crystal & case & theory & remark & result \\
\hline
SiH2I2 on Ru(0001)-(1×1)-H with H in fcc hollow sites & adsorbed without dissociation, 0.99/nm² & vdW-DF2 & not checked against measurements & binding energy to the surface (negative if bound) -0.43 eV \\
BH2N(CH3)2 on the (321) surface of molybdenum & - & optB88-vdW//rev-vdW-DF2 & the same calculation in rev-vdW-DF2 missed its lab check & ΔE_ads (negative for stable adsorption) -2.24 eV; formation energy referenced to gas-phase BH3, NH3, CH4 and H2 -2.03 eV \\
O atom adsorbed on a clean rutile SnO2(110) slab & adsorbate surface density 0.78 × 10¹⁸ m⁻² & r²SCAN+rVV10 & not checked against measurements; depends on the slab's thickness & binding energy to the surface (negative if bound) -2.25 eV; adsorption energy using one-half the total energy of free O2 as the zero 0.59 eV \\
Ir(acac)(CO)2 adsorbed on Si-terminated IrSi(011) (axes b < a < c) & acac: acetylacetonate & RPBE//rev-vdW-DF2 & the same calculation in rev-vdW-DF2 missed its lab check & ΔE_ads (negative for stable adsorption) -0.68 eV; ΔE_form (ref. Ir(s), CH4(g), H2O(g), H2(g)) 9.70 eV \\
acetic acid adsorbed on AlN(0001), with NH2 on three in four of the top Al atoms and NH3 on the rest & adsorbed without dissociation, 1.00/nm² & rev-vdW-DF2//r²SCAN+rVV10 & not checked against measurements; the slab has an unscreened polarization field; at best metastable, as a reacted form is lower in r2SCAN+rVV10 & binding energy to the surface (negative if bound) -0.55 eV \\
adsorption system of SiH2Br2 on hydroxylated Al2O3(0001) (α phase), 15.3 bridging OH nm^-2 & adsorbed without dissociation, 0.73/nm² & RPBE-D3//r²SCAN+rVV10 & not checked against measurements & binding energy to the surface (negative if bound) -0.65 eV \\
HBr adsorbed on hydroxylated monoclinic HfO2(-111), with 2.3 terminal OH and 2.3 bridging OH per nm² & coverage 0.76 per nm², intact & r²SCAN+rVV10 & not checked against measurements; at best metastable, as a reacted form is lower in r2SCAN+rVV10 & binding energy to the surface (negative if bound) -0.62 eV \\
H2O adsorbed on tetragonal SrTiO3(001) with a hydroxylated SrO termination carrying 3.3 OH shared between two Sr atoms and 3.3 lattice OH per square nanometre & adsorbed without dissociation, 0.83/nm² & rev-vdW-DF2//r²SCAN+rVV10 & not checked against measurements; the real surface's reconstruction is left out; the surface is metastable, as it has a lower form & binding energy to the surface (negative if bound) -0.83 eV \\
MeNH2 adsorbed on bare Si(100), with buckled dimers (p(2×2)) & adsorbed without dissociation, 0.85/nm² & HSE06-D3//r²SCAN+rVV10 & the same calculation in r2SCAN+rVV10 missed its lab check & binding energy to the surface (negative if bound) -1.94 eV \\
CH4 on 2×1-reconstructed Si0.5Ge0.5(100) with both atoms of each dimer capped by one Cl & adsorbed without dissociation, 0.82/nm² & rev-vdW-DF2//r²SCAN+rVV10 & not checked against measurements; one random arrangement of the alloy & binding energy to the surface (negative if bound) -0.10 eV \\
N2O adsorbed on non-crystalline SiO2 after drying, with strained, exposed Si atoms and 1.4 free OH per square nanometre & adsorbed without dissociation, 0.69/nm² & rev-vdW-DF2//r²SCAN+rVV10 & the same calculation in r2SCAN+rVV10 missed its lab check; one small patch, and a learned potential made the glass; the surface is metastable, as it has a lower form & binding energy to the surface (negative if bound) -0.24 eV \\
AlMe2(OiPr) adsorbed on bare NiSi(010), in the setting Pnma, whose b is the shortest axis & adsorbed without dissociation, 0.44/nm² & rev-vdW-DF2 & not checked against measurements; the thin slab distorts; counts from the monomer, though the vapour can be largely dimers; the surface is metastable, as it has a lower form; at best metastable, as a reacted form is lower in r2SCAN+rVV10 & binding energy to the surface (negative if bound) -2.34 eV \\
PH3/β-Si3N4(0001) (clean surface) & adsorbed without dissociation, 0.67/nm² & HSE06-D3//r²SCAN+rVV10 & not checked against measurements; the surface is metastable, as it has a lower form; at best metastable, as a reacted form is lower in r2SCAN+rVV10 & binding energy to the surface (negative if bound) -2.01 eV \\
F adatom on clean Ir(111) & adsorbate surface density 0.98 × 10¹⁸ m⁻² & vdW-DF2 & the same calculation in r2SCAN+rVV10 missed its lab check & binding energy to the surface (negative if bound) -3.41 eV; adsorption energy using one-half the total energy of free F2 as the zero -2.50 eV \\
SiF4 on fluorinated β-Ga2O3(010) (2.9 terminal F and 8.7 bridging F per nm²) & adsorbed without dissociation, 0.73/nm² & r²SCAN+rVV10 & not checked against measurements; the surface is metastable, as it has a lower form & binding energy to the surface (negative if bound) -0.80 eV \\
NH adsorbed on bare Co(0001) & coverage 1.19 per nm², intact & vdW-DF2 & the same calculation in r2SCAN+rVV10 missed its lab check & binding energy to the surface (negative if bound) -4.06 eV \\
Al(CH3CH(CH2)CH3)3 on Al-terminated Al3Ta(110) & - & optB88-vdW//rev-vdW-DF2 & the same calculation in rev-vdW-DF2 missed its lab check; some starts fell apart, so it may be short-lived & ΔE_ads (negative for stable adsorption) -1.28 eV; formation energy referenced to solid Al and gas-phase CH4 and H2 6.30 eV \\
adsorbed TiCl4 on a fluorinated wz-ZnO (10-10) surface carrying 11.9 F atoms per nm² & adsorbed without dissociation, 0.75/nm² & RPBE-D3//r²SCAN+rVV10 & not checked against measurements; partly dissociated, with a bond stretched by over 18%; the surface is metastable, as it has a lower form; at best metastable, as a reacted form is lower in r2SCAN+rVV10; a bond of the surface opens & binding energy to the surface (negative if bound) -0.45 eV \\
MeOH adsorbed on TiN(111), with a full layer of NH in the places of the next N & coverage 1.08 per nm², intact & r²SCAN+rVV10 & not checked against measurements; an idealized termination & binding energy to the surface (negative if bound) -0.44 eV \\
SiH2I2 adsorbed on the clean RuAl(110) surface & adsorbed without dissociation, 1.00/nm² & r²SCAN+rVV10 & this method missed its lab check; at best metastable, as a reacted form is lower in r2SCAN+rVV10 & binding energy to the surface (negative if bound) -1.69 eV \\
Zr(NMe2)4 adsorbed on bare anatase TiO2(101) & adsorbed without dissociation, 0.52/nm² & rev-vdW-DF2//r²SCAN+rVV10 & not checked against measurements; partly dissociated, with a bond stretched by over 18% & binding energy to the surface (negative if bound) -3.05 eV \\
acetic acid adsorbed on fluorinated bixbyite In2O3(111), with 3.4 bridging F per nm² & coverage 0.56 per nm², intact & ωB97M-V//r²SCAN+rVV10 & not checked against measurements & binding energy to the surface (negative if bound) -1.49 eV \\
CH3NH2 adsorbed on Ni-terminated δ-Ni2Si(100) (axes b < a < c) & - & rev-vdW-DF2 & this method missed its lab check & ΔE_ads (negative for stable adsorption) -1.43 eV; formation energy E_f with respect to gaseous CH4, NH3 and H2 -0.40 eV \\
atomic I adsorbed on Al-terminated θ-CuAl2(001) precovered with 13.7 O per nm² & in-plane cell area 1.46 nm² & rev-vdW-DF2 & this method missed its lab check on clean surfaces; the surface itself rearranges; the layer rearranges into a lower form than its reference; the layer has a lower arrangement that the search missed; may include a further rebuilding of the surface & ΔE_ads (negative for stable adsorption) -3.29 eV; change in adsorption energy relative to the clean surface (positive = weaker binding) -0.45 eV \\